Computed values

HSE06 gives As4BaCa3P4 in Cm, monoclinic (remark: doubtful: it includes the strain energy of another functional's geometry) a formation energy from the elements of -0.74 eV per atom.
PET-OMat-S (machine-learned potential) predicts that C2N6SiY2 in C2/m, monoclinic has a formation energy from the elements of -0.72 eV per atom.
r²SCAN predicts that AgCl2Li in I-42d, tetragonal has a formation energy from the elements of -1.33 eV per atom.
r²SCAN+SOC gives HgZr5 in P4/mmm, tetragonal a formation energy from the elements of -0.11 eV per atom.